(112̄0) trigonal ordered Cd₀.₅Zn₀.₅Te surface [P3m1], film thickness 8.8 Å by DFT (r2SCAN) -> surface energy σ 0.2 J/m²
(100) orthorhombic TaVP₂ surface [Imm2], film thickness 6.4 Å by MACE-MPA-0 (machine-learned potential) -> surface energy σ 2.3 J/m²
TiW2 [P-3m1], (11-20) surface, 8.9 Å film by DFT (PBEsol) -> surface energy σ 2.9 J/m²
(112̄0) rhombohedral InAlCTe surface [R3m], film thickness 3.6 Å by DFT (PBE) -> surface energy σ 0.3 J/m²
(100) tetragonal Tl₂CdGeTe₄ surface [I4̄2m], film thickness 4.2 Å by DFT (r2SCAN) -> surface energy σ 0.2 J/m²
(001) orthorhombic MgTiN₂ surface [Pnma], film thickness 10.7 Å by DFT (PBE) -> surface energy σ 1.4 J/m²
(112̄0) rhombohedral MgBi₂TiO₆ surface [R3̄], film thickness 11.3 Å by PBE+rVV10L (remark: doubtful: it includes the strain energy of another functional's geometry) -> surface energy σ 1.0 J/m²
(112̄0) trigonal In₃PAsSb surface [P3m1], film thickness 4.4 Å by PBE+D3 (remark: doubtful: it includes the strain energy of another functional's geometry) -> surface energy σ 0.5 J/m²